Calculated properties

Task: estimate the r²SCAN result for the Pt-Au-Zn compound Pt2AuZn6 (No. 12).
Answer: average DOS within approximately ±0.4 eV of the Fermi level 0.252 states/eV per atom